Simulation summary

rhombohedral Al2In3Sb5 (R3m, no. 160)
functional: DFT-r2SCAN
a: 4.530 Å
unit cell dimension c: 55.47 Å
density: 5.091 g/cm3
average distance from each atom to its closest neighbor: 2.737 Å